Simulation summary

formula  system  method  length of the Y-O bond to the dissociating ligand before dissociation [Å]  length of the Y-N bond to the dissociating ligand before dissociation [Å]  sum of Wiberg-Mayer bond orders to the leaving ligand  total Bader charge of the departing ligand in the reactant complex [e]  vertical bond dissociation energy, electronic energy only [kJ mol⁻¹]
gas-phase reaction Y(dmap)3 → Y(dmap)2 + dmap  dmap: 1-dimethylamino-2-propoxo  PBE0-D3(BJ)  2.124  2.670  0.90  -0.75  558